DFT results

A (110) slab of BaSr4Ca8 (C2/m, #12) (15.5 Å film) was studied in PBEsol, where its D(E) averaged from about 0.2 eV below to about 0.2 eV above EF equals 1.381 states/eV per atom.
Within PBEsol, a (110) slab of Zr4CrZn3 (P4/mmm, #123) (11.6 Å film) is found to have a D(E) averaged from about 0.2 eV below to about 0.2 eV above EF of 0.899 states/eV per atom, a spin polarisation near the Fermi level of -10.81 % and a maximum spin magnetic moment on a single atom of 2.003 μB.
The (10-11) surface of Co7Pt6 (R-3m) (12.1 Å film) was studied in PBEsol, where its D(E) averaged from about 0.2 eV below to about 0.2 eV above EF equals 1.172 states/eV per atom, its spin polarisation near the Fermi level equals -72.95 % and its maximum spin magnetic moment on a single atom equals 2.000 μB.
Within PBEsol, a (101) slab of PtAuSn4 (P4/mmm, #123) (15.2 Å film) (remark: doubtful) is found to have a D(E) averaged from about 0.2 eV below to about 0.2 eV above EF of 0.467 states/eV per atom.